DFT results

| formula | space group | system | method | remark | result |
|---|---|---|---|---|---|
| monoclinic HfO2 | P21/c | Zr on Hf's site next to interstitial H, charge 0, spin 1/2, about C1 symmetry, nucleus: O with 3 Hf at 2.13 to 2.26 Å and 1 Zr at 2.17 Å, 2.17 Å from the atom with the most spin | r²SCAN on HSE06 geometries | this charge is never the stable one; in a test radical the isotropic part was over 25% off the all-electron value | ¹⁷O isotropic hyperfine coupling constant -4.86 MHz; ¹⁷O dipolar hyperfine coupling T (A∥ = a_iso + 2T) -6.70 MHz |
| baddeleyite (ZrO2) | - | nickel incorporated on the zirconium sublattice, charge -1, spin 1/2, about C1 symmetry, nucleus: O with 1 Ni at 1.87 Å and 2 Zr at 2.06 to 2.14 Å, 1.87 Å from the atom with the most spin | PBEsol on HSE06 geometries | - | ¹⁷O isotropic hyperfine coupling constant -5.65 MHz; ¹⁷O dipolar hyperfine coupling T (A∥ = a_iso + 2T) 1.20 MHz; ¹⁷O quadrupole coupling constant -5.55 MHz; net spin within the atom's Voronoi cell -0.005 electrons |